Calculated properties

At the RPBE level, AlAs in F-43m, No. 216 (fully relaxed (110)[1-10] shear deformation) (remark: the same calculation in r2SCAN missed its lab check; another distortion may set in much earlier) shows an ideal shear strength (first maximum of the true stress) of 6.59 GPa.
According to optB88-vdW//rev-vdW-DF2, the reaction N2H4* → 2 NH2* on Mo(321) precovered with 1.2 PhEt per nm² (1.67 nm² cell, PhEt: ethylbenzene) (remark: the same calculation in rev-vdW-DF2 missed its lab check on clean surfaces' barriers; the clean surface's cell may differ in width) has an E_TS(covered) − E_TS(clean), both relative to the gas phase of 0.11 eV.
At the G₀W₀@r2SCAN + r2SCAN relaxation energies level, nickel substituting for dysprosium in dysprosium sesquioxide in Ia-3, No. 206 (lattice site of multiplicity 8 and Wyckoff letter a, bonded to 6 O, bond lengths averaging 2.28 Å) (remark: less sure for a partly filled d or f shell; the host's gap may be too narrow; not converged with the cell's size; not checked against measurements) shows a (2−/3−) CTL above the VBM of 5.55 eV.
At the r2SCAN on HSE06 geometries level, Pd incorporated on the Si sublattice (PdSi) in 4H-SiC in P63mc, No. 186 (4H polytype, charge -2, spin 1, on the hexagonal site of Si, about C3v symmetry, nucleus: Si with 4 C at 1.83 to 1.90 Å, 3.07 Å from the atom with the most spin, mean of 6 alike) (remark: the ground state is unsure; the isotropic part lacks core polarization) shows a ²⁹Si Fermi contact term of 1.59 MHz and an anisotropic HF interaction constant b for ²⁹Si (defined by A∥ = a + 2b) of -0.24 MHz.
At the HSE06 level, Hg on Ga's site in zinc-blende GaP in F-43m (charge 0, spin 1/2, about Cs symmetry, nucleus: Ga with 4 P at 2.34 to 2.37 Å, 2.34 Å from the atom with the most spin, mean of 2 alike) (remark: probably depends on the cell's size; sensitive to the k-mesh) shows a local spin population from Voronoi analysis of 0.004 electrons, a s-orbital spin population in the atom's PAW sphere of -0.003 electrons and an atomic d spin population ρ_d (PAW sphere) of 0.008 electrons.
At the PBEsol + non-self-consistent spin-orbit coupling on rescaled r2SCAN geometries level, a free-standing 1.3 nm thick (0001) film of TaN in P-6m2 (9 atomic layers, both faces Ta-terminated, with 6.7 O atoms/nm² adsorbed in an ordered layer on the top face, 300 K, current along [1-100]) (remark: not checked against measurements; a slightly lower magnetic state may exist) shows a ballistic-limit G/W (chemical potential shift Δμ = -0.2 eV) of 8.26 G₀/nm, a ballistic-limit G/W (chemical potential shift Δμ = -0.1 eV) of 7.61 G₀/nm, a ballistic-limit G/W (chemical potential shift Δμ = +0.1 eV) of 6.16 G₀/nm and a ballistic-limit G/W (chemical potential shift Δμ = +0.2 eV) of 5.09 G₀/nm.
At the r2SCAN on HSE06 geometries level, the complex formed by Ga incorporated on the Al sublattice and Cl incorporated on the O sublattice (GaAl–ClO) in alpha-Al2O3 (charge +2, spin 1/2, about C1 symmetry, nucleus: O with 3 Al at 1.86 to 2.01 Å, with the most spin) shows a ¹⁷O quadrupole coupling constant of -8.28 MHz and a local spin population from Voronoi analysis of 0.536 electrons.
At the binary-encounter-Bethe (BEB) theory on G0W0 levels//ωB97X-D3(BJ) level, gaseous ZnMe(hmds) (name: (bis(trimethylsilyl)amido)(methyl)zinc) (remark: not checked against measurements) shows a peak position of the electron-impact ionization cross section of 72 eV.
At the r2SCAN+rVV10 level, single Hf atom on unsupported 1H-phase MoSe2 monolayer with one substitutional O at an upper-face Se site (remark: not checked against measurements; from below, a trap on the path costs more to leave; the highest hop lies on one face, not in the crossing; leaving the opening costs more) shows an activation energy for passing through the sheet from above, starting from the landing site of 1.93 eV and an activation energy for passing through the sheet from below, starting from the landing site of 0.01 eV.
At the RPBE level, diffusion of the interstitial F along the coherent interface of C54 TiSi2(001) with O-terminated α-quartz SiO2(0001) (0.1° twist, 1:1 matching of 2D unit cells, -2.9% and -3.4% strain on the SiO2 side, axes a, b, c in order of increasing length) (remark: the same calculation in r2SCAN missed its lab check; an idealized interface) shows a migration activation energy E_a,m parallel to [110] of 1.68 eV and an in-plane hopping barrier perpendicular to [110] of 1.68 eV.
According to r2SCAN+rVV10, a single PtSe2 sheet on a polar monolayer In2Te3 substrate of the α-In2Se3 structure type (2×2 on √3×√3R30° supercell, mismatch taken by the polar layer, difference toward-PtSe2 minus away-from-PtSe2 dipole) (remark: not checked against measurements) has an energy change per unit area of 0.85 meV/Å^2, a change in electrostatic potential discontinuity (vacuum above the slab minus vacuum below it) of 1.955 V, a change in conduction band offset (PtSe2 CBM minus polar-layer CBM) of -1.026 eV and a relative electrostatic potential shift ΔV_avg (PtSe2 atomic-site average minus polar-layer atomic-site average) of 0.945 V.
At the r2SCAN with HSE06 band edges level, Br incorporated on the O sublattice (BrO) in m-HfO2 (at the 4e position, surrounded by 3 hafnium and 1 oxygen atoms averaging 2.19 Å away) (remark: a further charge may be stable; this method missed its lab check) shows a most positive stable charge state of 3 e.